aqueous conversion of [Zr(C6H8N3O2)(OH)3(H2O)] (capped octahedral, singlet, ligand bound by 1 amine N, 1 carboxyl O and 1 ring N, protonated at ring N) to [Zr(C6H8N3O2)(OH)3] (octahedral, singlet, ligand bound by 1 amine N, 1 carboxyl O and 1 ring N, protonated at ring N), balanced by liquid water; ligand, in any protonation state: L-histidinate; ωB97M-V/SMD//B3LYP-D4 with 12 explicit outer waters and a learned potential's vibrations (remark: not checked against measurements; unsure by about 10 kJ/mol); standard Gibbs energy change (ΔG°, 25 °C): 23.0 kJ mol⁻¹